Calculated properties

With r²SCAN, we obtain for orthorhombic SrTiNi2Zn (Amm2) (ε_biax = +2% in the (001) plane, all other strains zero) an average distance from each atom to its closest neighbor of 2.493 Å, a shortest Sr–neighbor distance in the first coordination shell of 3.052 Å and a first-shell Sr bond distance (max.) of 3.376 Å.

Calculations on KHV2O6 (R3) with GW (G0W0@PBE) yield a theoretical bandgap of 3.9 eV.